DFT results

Formula, Symmetry, Method, Atomic volume [A^3/atom]
Cs4K3Mg6F19, I4/mmm, r²SCAN+rVV10, 14.3
Mg2PtO4, P1, r2SCAN, 11.1
Bi7Se11, P3m1, r²SCAN+rVV10, 29.0
Bi4GaGe4O14(AsO4), P-1, r²SCANh, 15.0
Nb3Pb2N, I4/mmm, r2SCAN, 20.7
Mo6CuZn3N2, R32, r2SCAN, 12.8
Li5BiTe, P63/mmc, r²SCAN+D4, 21.9
Ta2WAu, P4/nmm, PBEsol, 16.9
Pb3W2Te7, P1, r²SCAN+rVV10, 30.7
CsTi9N12, C2/m, r2SCAN, 13.2
NdSb5O12, R-3m, r2SCAN, 13.9
CaB5C2N2H3, Cmc21, r2SCAN, 9.0